Calculated properties

According to PET-OMat-S (machine-learned potential), a (111)-oriented surface of L12 PtFe₃ (6.5 Å thick) has a surface energy of 1.96 J/m2.

According to PET-OMat-S (machine-learned potential), a (101̄0)-oriented surface of InN (indium nitride) (12.4 Å thick) has a surface energy of 1.19 J/m2.

According to optB88-vdW, a (112̄0)-oriented surface of AgBaAs (space group P6₃/mmc) (6.8 Å thick) (remark: doubtful: it includes the strain energy of another functional's geometry) has a surface energy of 0.90 J/m2.

According to PBE, a (111)-oriented surface of L12 Fe₃Al (4.2 Å thick) (remark: doubtful: it includes the strain energy of another functional's geometry) has a surface energy of 2.02 J/m2.